- alpha-aluminum(III) oxide [No. 167], carbon–lanthanum defect pair (CAl–LaAl), charge +1, C1 symmetry, local vibrational mode: the highest of 3: DFT-r2SCAN (remark: its lab check passed, but had no case like this) harmonic wavenumber 1443 cm-1, harmonic wavenumber (¹³C in place of ¹²C at the defect's C) 1401 cm-1, harmonic wavenumber (¹⁸O in place of ¹⁶O at an O 1.28 Å from the defect's C) 1430 cm-1
- (101) surface of α-cristobalite SiO2 with 4.9 Q³ silanols/nm², band of the skeletal bend at CH bonded to two C and Hf (the lower in wavenumber of 2 such; 4 modes per cell) at the reacting site after the step O-Hf(C5H5)2Cl* + H2O → O-Hf(C5H5)2(OH)* + HCl (earlier: HfCp2Cl2 binds at O-H and loses Cl as HCl), lateral cell size 1.6 nm²: r2SCAN+rVV10 (remark: such values missed their lab check in r2SCAN+rVV10; the product may have lower forms) harmonic wavenumber (intensity-weighted mean) 636 cm-1, harmonic wavenumber with D in place of H 562 cm-1
- Ge(100)-(2×1), with one SH and one H on each dimer, and every SH on the same side of the row, band of the symmetric Si-C stretch of CH3 bonded to Si (one mode per cell) at the reacting site after the step S-H* + SiMe3(NMe2) → S-SiMe3* + HNMe2, 1.3 nm² cell: r2SCAN+rVV10 (remark: the product may have lower forms) harmonic wavenumber 632 cm-1, harmonic wavenumber with D in place of H 564 cm-1
- a-InGaZnO4 (6.9 OH/nm²), band of the O-H stretch of hydrogen-bonded OH bonded to Ga and In (one mode per cell) at the reacting site after the step O-SiH3* + H2O → O-SiH2(OH)* + H2 (earlier: SiH3(NiPr2) binds at O-H and loses NiPr2 as HNiPr2), lateral cell size 1.2 nm²: DFT-PBEsol (remark: such values missed their lab check in r2SCAN+rVV10; one small patch, and a learned potential made the glass; the product may have lower forms) harmonic wavenumber 2926 cm-1
- pristine Ir(111) slab, band of the symmetric Ir-C stretch of CH bonded to two C and Ir (one mode per cell) at the reacting site before the step C5H5* + H* → CpH (earlier: CpH dissociates at a bond to H), lateral cell size 1.0 nm²: DFT-PBEsol (remark: such values missed their lab check in r2SCAN+rVV10) harmonic wavenumber 384 cm-1
- zinc-blende GaP [F-43m], Mg on Ga's site next to O on P's site, charge -2, Cs symmetry, local vibrational mode: the 2nd highest of 4, shared by the defect's O and Mg: HSE06 at r2SCAN's lattice harmonic wavenumber (64-site cell, one k-point) 497 cm-1
- a-HfO2 (6.7 OH/nm²), gain peak (mostly the O-H stretch of hydrogen-bonded OH bonded to two Hf; the lower in wavenumber of 2 such) in the infrared difference spectrum (after less before, reacting groups only, field normal to the surface, 20 cm-1 line width) of the step O-H* + MoO2Cl2 → O-MoO2Cl* + HCl, lateral cell size 1.2 nm²: r2SCAN+rVV10 (remark: such values missed their lab check in r2SCAN+rVV10; one small patch, and a learned potential made the glass; the product may have lower forms) harmonic wavenumber 3585 cm-1
- pristine Mo(110) slab, band of the antisymmetric C-H stretch of CH3 bonded to Ga (2 modes per cell) at the reacting site after the step GaMe3 → GaMe2* + Me*, lateral cell size 1.1 nm²: rev-vdW-DF2 (remark: such values missed their lab check in r2SCAN+rVV10; the product may have lower forms) harmonic wavenumber (intensity-weighted mean) 3046 cm-1
- amorphous Si3N4 with 4.3 F and 4.3 NH per nm², band of the N-H stretch of hydrogen-bonded NH bonded to two Si (2 modes per cell), 1.2 nm² cell: DFT-PBEsol (remark: such values missed their lab check in r2SCAN+rVV10; one small patch, and a learned potential made the glass) harmonic wavenumber (intensity-weighted mean) 3432 cm-1
- bare Si(100), with buckled dimers (p(2×2)), band of the skeletal bend at CH bonded to two C and Hf (the lower in wavenumber of 2 such; 2 modes per cell) at the reacting site after the step HfCp(NMe2)3 → Hf(C5H5)(NMe2)2* + NMe2*, 1.2 nm² cell: r2SCAN+rVV10 (remark: the product may have lower forms) harmonic wavenumber (intensity-weighted mean) 624 cm-1, harmonic wavenumber with D in place of H 555 cm-1
- 2H-tungsten(IV) selenide [No. 194], oxygen–vacancy defect pair (OSe–VW), 2H polytype, at the measured lattice, charge -2, C1 but nearly Cs symmetry, local vibrational mode: the highest of 3: DFT-r2SCAN (remark: the ground state's spin is unsure) harmonic wavenumber 606 cm-1, harmonic wavenumber (72-site cell, one k-point) 607 cm-1, harmonic wavenumber (¹⁸O in place of ¹⁶O at the defect's O) 574 cm-1
- NH-terminated TiN(111), with NH occupying all the next-layer N sites, band of the antisymmetric Mo-O stretch of O bonded to Mo (one mode per cell) at the reacting site after the step N-H* + MoO2Cl2 → N-MoO2Cl* + HCl, lateral cell size 0.9 nm²: r2SCAN+rVV10 (remark: such values missed their lab check in r2SCAN+rVV10; an idealized termination; the product may have lower forms) harmonic wavenumber 933 cm-1, harmonic wavenumber with D in place of H 928 cm-1